Simulation summary

- ZnS [P6<sub>3</sub>mc, No. 186], at 12 GPa, starting from the P63mc structure: PBE enthalpy relative to the R3m structure 0.38 meV/atom